First-principles data

r2SCAN run on Ho-Al compound Ho₂Al (Pnma, #62), (010) surface finished: electron work function = 3.61 eV
r2SCAN run on Sr2CaGa8 (Immm), (103) surface finished: electron work function = 3.10 eV
r2SCAN run on ThSi₂ (thorium disilicide) (P6/mmm, #191), (112̄0) surface finished: electron work function = 3.70 eV
r²SCAN+rVV10 run on (100)-oriented Ge1 Ir1 Te1 surface (P2₁3, #198) finished: electron work function = 4.88 eV
r2SCAN run on magnesium zirconium nitride (MgZr₂N₃) (P3̄m1, #164), (011̄2) surface finished: electron work function = 2.28 eV
r2SCAN run on Co-Pt compound Co₇Pt₆ (R3̄m, #166), (112̄0) surface finished: electron work function = 4.65 eV
r2SCAN run on IrO₃ (iridium trioxide) (R3̄c, #167), (101̄1) surface finished: electron work function = 6.79 eV
r2SCAN run on AgSbTe2 (Fd-3m), (100) surface finished: electron work function = 4.46 eV